Simulation summary

## niobium iron antimonide half-Heusler, (110) facet, 4.2 Å film
DFT-r2SCAN results
remark: doubtful
conduction band minimum below the vacuum level: 4.1 eV

## SnSSe, sheet
DFT-PBE results
remark: doubtful
conduction band minimum below the vacuum level: 5.0 eV

## InGaZnO4 (IGZO) in R3m, (11-20) facet, 5.0 Å film
DFT-PBE results
conduction band minimum below the vacuum level: 4.7 eV

## 4H-silicon carbide in P6_3mc, (10-10) facet, 8.1 Å film, hydrogen-capped
DFT-PBE results
conduction band minimum below the vacuum level: 2.3 eV

## GaP (gallium(III) phosphide), (110) facet, 15.6 Å film
revPBE results
conduction band minimum below the vacuum level: 4.0 eV
experiment: electron affinity = 3.45 eV (single crystal, (110) face, cleaved surface, approximate preliminary value, photoemission)

## zinc-blende Si0.5Ge0.5, (110) facet, 11.9 Å film, hydrogen-capped
DFT-PBE results
conduction band minimum below the vacuum level: 3.5 eV

## Hg4ZnSe5 in R3m, (11-20) surface, 8.5 Å film
DFT-PBEsol results
conduction band minimum below the vacuum level: 4.7 eV

## B2CSe in R3m, sheet, 1 layer
rev-vdW-DF2 results
remark: doubtful
conduction band minimum below the vacuum level: 3.8 eV

## rock-salt lead(II) telluride in Fm-3m, (001) facet, 9.7 Å film
WC results
conduction band minimum below the vacuum level: 3.8 eV
experiment: PbTe (cubic, Fm-3m): electron affinity = 4.6 eV (298 K)

## MoSTe, sheet
DFT-PBE results
remark: doubtful
conduction band minimum below the vacuum level: 3.4 eV

## SnGe2Sb6Te12, sheet
HSE06@PBE results
conduction band minimum below the vacuum level: 4.0 eV

## CdMnSe2 in R3m, (11-20) facet, 6.4 Å film
DFT-PBEsol results
conduction band minimum below the vacuum level: 4.4 eV

## ordered In0.5Ga0.5Se0.5Te0.5 in R3m, sheet, 3 layers
DFT (LDA) results
remark: doubtful
conduction band minimum below the vacuum level: 3.9 eV

## As2Se3 (arsenic selenide) in C2/m, sheet, 1 layer
PBE+D3(BJ) results
conduction band minimum below the vacuum level: 4.3 eV

## monoclinic gallium(III) oxide, (110) facet, 12.0 Å film
HSE06@PBE results
conduction band minimum below the vacuum level: 4.7 eV
experiment: Ga2O3 (C2/m): electron affinity = 4 eV (approximate)

## ordered Cd0.5Zn0.5Te in P3m1, (11-20) facet, 8.8 Å film
DFT-PBE results
conduction band minimum below the vacuum level: 3.6 eV

## t-zirconium dioxide, (100) facet, 7.1 Å film
HSE06@PBE results
conduction band minimum below the vacuum level: 1.6 eV
experiment: ZrO2 (phase not stated): electron affinity = 2.5 eV

## ZnCd3Se4 in I-42m, sheet, 1 layer
PBE+D3(BJ) results
conduction band minimum below the vacuum level: 4.0 eV

## SiO2, (001) film, about 9 Å thick
DFT-r2SCAN results
conduction band minimum below the vacuum level: 4.4 eV

## zinc-blende SnC in F-43m, (110) surface, 8.9 Å film, hydrogen-capped
DFT-r2SCAN results
conduction band minimum below the vacuum level: 2.6 eV

## CaCuP in P6_3/mmc, (11-20) facet, 8.0 Å film
DFT (LDA) results
conduction band minimum below the vacuum level: 3.2 eV

## Al3NPAs in Imm2, (010) facet, 3.7 Å film
DFT-PBEsol results
conduction band minimum below the vacuum level: 3.8 eV

## 2H-gallium antimonide, (10-10) facet, 15.2 Å film
DFT-r2SCAN results
conduction band minimum below the vacuum level: 4.0 eV
experiment: GaSb (F-43m): electron affinity = 4.06 eV (approximate value)

## CaBe2As2 in P-3m1, (11-20) facet, 5.8 Å film
DFT-PBEsol results
conduction band minimum below the vacuum level: 3.5 eV

## BiSb3Se4Te2 in Pm, sheet, 2 layers
DFT (LDA) results
remark: doubtful
conduction band minimum below the vacuum level: 4.9 eV

## SnS2, sheet
PBE+D3(BJ) results
conduction band minimum below the vacuum level: 5.2 eV

## NaAlGe in P4/nmm, (100) facet, 4.2 Å film
RPBE results
conduction band minimum below the vacuum level: 3.0 eV

## SnGe2S3Se3 in P31m, sheet, 3 layers
HSE06@PBE results
remark: doubtful: the smearing may have much effect on the result
conduction band minimum below the vacuum level: 5.2 eV

## InCr3O4Cl4, sheet
DFT (LDA) results
remark: doubtful
conduction band minimum below the vacuum level: 5.2 eV

## Sc4AlGaN6 in C2/m, (010) facet, 9.2 Å film
DFT-PBE results
conduction band minimum below the vacuum level: 2.4 eV

## kesterite Ag2ZnSiSe4, (100) facet, 15.0 Å film
DFT-PBE results
conduction band minimum below the vacuum level: 4.7 eV

## anhydrite (CaSO4) in Cmcm, (001) surface, 10.5 Å film
DFT-r2SCAN results
conduction band minimum below the vacuum level: 1.1 eV